Computed values

At the LAK level, PbCdTe2 [P4/mmm] (remark: doubtful) shows an electronic density of states near the Fermi level (within about 0.2 eV) of 0.170 states/eV per atom.